Compound; Symmetry; Theory; Remark; Result
Bi3 Rh4 Sr2; Cmce; r2SCAN; -; "plasma frequency ω_p 2.74 eV; RMS Fermi velocity 3.13 ×10⁵ m/s; λ × ρ_0 22.3 ×10⁻¹⁶ Ω m²; ω_p,min 2.41 eV; ω_p,max 3.25 eV; best-axis ρλ 16.1 ×10⁻¹⁶ Ω m²"
Ac1 Ca2 N4 Nb1; Pmn21; r2SCAN shifted to the HSE06 gap; -; "threshold energy for direct absorption of 1 per micrometer 3.41 eV; calculated onset energy in excess of the band gap E_g 0.41 eV; threshold energy for direct absorption of 10 per micrometer 3.92 eV; optical absorption coefficient for vertical transitions at a wavelength of 589 nm 0.00 per μm; ideal solar cell efficiency for a 0.5 μm thick absorber with direct absorption only 1.7 %"
TiNb6Rh2; C2/m; r2SCAN; -; "d_NN(Ti–Rh) 2.70 angstrom; NN Nb–Nb separation 2.72 angstrom"
Cl6 Li1 Rb2 Ru1; P-3m1; HSE06; -; calculated direct gap E_g^dir 2.07 eV
MgNi2PdN; P4/mmm; r2SCAN; metallic, and in good metals electrons carry most of the heat; "B/G ratio 2.57; longitudinal sound velocity 5.88 km/s; transverse wave speed c_T 2.98 km/s; average sound speed v_avg 3.34 km/s; characteristic Debye temperature Θ 439 K; minimum lattice thermal conductivity κ_min 1.3 W m⁻¹ K⁻¹"
Al1 Ge1 Hf4; I422; r2SCAN; -; ΔH_f -0.5 eV atom⁻¹
As1 N3 Zr4; P63/mmc; r2SCAN; -; N(E_F) 0.19 per eV per atom
CoPO4 (cobalt(III) phosphate); Pna21; r2SCAN+U; -; "shear modulus G 9.2 GPa; Young's modulus 17.3 GPa; lateral contraction ratio ν -0.05; density 2.62 g/cm3; bulk modulus B 4.7 GPa; universal anisotropy index A^U 1.4"
B19 VPt; -; r2SCAN; -; "⟨q_Bader⟩(V) 1.18 e; ⟨q_Bader⟩(Pt) -1.18 e"
Pt1 Se4 Sn1; C2/m; r2SCAN+rVV10 shifted to the HSE06 gap; -; "RI at 589 nm (31° from the c axis) 4.66; refractive index n along [010] at λ = 589 nm 4.67; real part of the refractive index at 589 nm with the electric field 42° off the a axis 4.94"
LaNiPdAl; R3m; r2SCAN; -; "d_NN(Ni–Al) 2.51 angstrom; d_NN(Pd–Al) 2.55 angstrom; d_NN(La–Ni) 3.00 angstrom"
Sc3Rh2Cu; P4/mmm; r2SCAN; -; "unscreened intraband plasma energy 5.04 eV; unscreened plasma energy (minimum over polarisation directions) 4.77 eV; lowest volume plasmon energy E_p 11.56 eV; localised surface plasmon Q factor (−ε_1/ε_2) for 633 nm light 0.61; solar absorptance α_s (opaque) 41 %; luminous transmittance of a 10 nm thick film 48 %"
Ga2 Ni3 Y1; P6/mmm; r2SCAN; -; "yttrium 4d occupation number per atom 2.1; mean energy of the filled yttrium 4d states measured from the Fermi level -3.01 eV; nickel 3d occupation number per atom 8.9; mean energy of the filled nickel 3d states measured from the Fermi level -2.19 eV; gallium 4s occupation number per atom 1.2; mean energy of the filled gallium 4s states measured from the Fermi level -7.38 eV"
Ag2 Al1 Ga1 Sr1; P4/nmm; r2SCAN; -; "unscreened intraband plasma energy 5.61 eV; unscreened plasma energy (minimum over polarisation directions) 4.49 eV; lowest volume plasmon energy E_p 10.37 eV; localised surface plasmon Q factor (−ε_1/ε_2) for 633 nm light 1.4; solar absorptance α_s (opaque) 24 %; luminous transmittance of a 10 nm thick film 37 %"
C6H14ClEuN10O7; P-1; r2SCAN+rVV10; -; "europium 5d occupation number per atom 1.1; DOS-weighted average of E − E_VBM over occupied Eu 5d states -4.22 eV; europium 4f occupation number per atom 6.2; DOS-weighted average of E − E_VBM over occupied Eu 4f states -1.26 eV; carbon 2p occupation number per atom 2.2; DOS-weighted average of E − E_VBM over occupied C 2p states -6.09 eV"
Ni2 Sc3; P-3m1; r2SCAN; -; "real dielectric function ε_1(633 nm) 0.71; Im(ε) at 633 nm 14"